First-principles data

rhombohedral BaCo2(PO4)2 [R-3] by r2SCAN+U → vibrational free energy (50 K) 83 meV/atom, vibrational free energy (100 K) 81 meV/atom, vibrational free energy (200 K) 73 meV/atom, vibrational free energy (298 K) 57 meV/atom, vibrational free energy (600 K) -23 meV/atom, vibrational free energy (1000 K) -182 meV/atom
monoclinic Na2ZnPt2O6 [C2/m] by r²SCAN → vibrational free energy (50 K) 64 meV/atom, vibrational free energy (100 K) 63 meV/atom, vibrational free energy (200 K) 53 meV/atom, vibrational free energy (298 K) 37 meV/atom, vibrational free energy (600 K) -51 meV/atom, vibrational free energy (1000 K) -222 meV/atom
triclinic SrMo2O5(SeO3)2 [P-1] by r2SCAN+rVV10 → vibrational free energy (50 K) 70 meV/atom, vibrational free energy (100 K) 68 meV/atom, vibrational free energy (200 K) 58 meV/atom, vibrational free energy (298 K) 40 meV/atom, vibrational free energy (600 K) -50 meV/atom, vibrational free energy (1000 K) -225 meV/atom
monoclinic ordered BaTe0.5Se2.5 [Cm] by r2SCAN+rVV10 → vibrational free energy (50 K) 18 meV/atom, vibrational free energy (100 K) 10 meV/atom, vibrational free energy (200 K) -20 meV/atom, vibrational free energy (298 K) -62 meV/atom, vibrational free energy (600 K) -234 meV/atom, vibrational free energy (1000 K) -523 meV/atom
bcc Fe [Im-3m] by r²SCAN → vibrational free energy (50 K) 39 meV/atom, vibrational free energy (100 K) 37 meV/atom, vibrational free energy (200 K) 25 meV/atom, vibrational free energy (298 K) 2 meV/atom, vibrational free energy (600 K) -111 meV/atom, vibrational free energy (1000 K) -319 meV/atom
rhombohedral BiNiIn2O6 [R3] by r2SCAN+U → vibrational free energy (50 K) 54 meV/atom, vibrational free energy (100 K) 52 meV/atom, vibrational free energy (200 K) 41 meV/atom, vibrational free energy (298 K) 22 meV/atom, vibrational free energy (600 K) -77 meV/atom, vibrational free energy (1000 K) -264 meV/atom
trigonal Ba3HfSn2O9 [P-3m1] by r²SCAN → vibrational free energy (50 K) 54 meV/atom, vibrational free energy (100 K) 52 meV/atom, vibrational free energy (200 K) 40 meV/atom, vibrational free energy (298 K) 19 meV/atom, vibrational free energy (600 K) -83 meV/atom, vibrational free energy (1000 K) -275 meV/atom
monoclinic Er(SeO3)F [P21/c] by r²SCAN → vibrational free energy (50 K) 62 meV/atom, vibrational free energy (100 K) 60 meV/atom, vibrational free energy (200 K) 49 meV/atom, vibrational free energy (298 K) 30 meV/atom, vibrational free energy (600 K) -66 meV/atom, vibrational free energy (1000 K) -248 meV/atom
tetragonal ZnV2O4 [I41/a] by r2SCAN+U → vibrational free energy (50 K) 70 meV/atom, vibrational free energy (100 K) 69 meV/atom, vibrational free energy (200 K) 63 meV/atom, vibrational free energy (298 K) 49 meV/atom, vibrational free energy (600 K) -28 meV/atom, vibrational free energy (1000 K) -186 meV/atom
triclinic NaTiSi2O6 by r2SCAN+U → vibrational free energy (50 K) 88 meV/atom, vibrational free energy (100 K) 87 meV/atom, vibrational free energy (200 K) 80 meV/atom, vibrational free energy (298 K) 68 meV/atom, vibrational free energy (600 K) -3 meV/atom, vibrational free energy (1000 K) -148 meV/atom
tetragonal Zr2Pd2InBi [I-42d] by r²SCAN → vibrational free energy (50 K) 26 meV/atom, vibrational free energy (100 K) 21 meV/atom, vibrational free energy (200 K) 0.0 meV/atom, vibrational free energy (298 K) -33 meV/atom, vibrational free energy (600 K) -178 meV/atom, vibrational free energy (1000 K) -429 meV/atom
NbS2Cl2 [C2/m] by r2SCAN+rVV10 → vibrational free energy (50 K) 45 meV/atom, vibrational free energy (100 K) 43 meV/atom, vibrational free energy (200 K) 29 meV/atom, vibrational free energy (298 K) 6 meV/atom, vibrational free energy (600 K) -104 meV/atom, vibrational free energy (1000 K) -309 meV/atom